r2SCAN predicts that an Au-for-Zr substitution (Au_Zr) in reidite (ZrSiO4) (1 in every 8 substituted) has a theoretical widest gap near the Fermi level of 3.046 eV and a theoretical gap between filled and empty levels of 0.328 eV. Measurements on undoped ZrSiO4 (phase not stated) find a band gap of 6.5 eV.
r2SCAN predicts that triclinic ZnCd3Hg2S6 [#1] has a formation energy of -0.6 eV/atom.
HSE12 gives cubic Ba2YHfO6 [#225] (remark: doubtful: a missing or small moment may come from starting with too little spin, or none) a density of states within about 0.4 eV of the Fermi level of 0.532 states/eV per atom.
PBEsol gives rhombohedral Cs3K2NaP3H3 [#146] a bulk modulus of 12 GPa.